DFT results

crystal; case; theory; remark; energy of reaction for ligand uptake [eV]
fluorinated (-111) facet of m-ZrO2 carrying 18.0 F per square nanometre; "reaction Zr(NMe2)* + F* + Ga(NMe2)3(g) → Zr(NMe2)2* + GaF(NMe2)2(g) at a top Zr atom (originally bonded to 6 F; already out on the surface, 6.4 Å from its lattice site), in a rebuilt form of the surface, 1.33 nm² cell"; r2SCAN+rVV10; "not checked against measurements; includes a rearrangement of the surface; the surface has many rebuilt forms, and lower ones may exist; the surface is metastable, as it has a lower form"; 0.21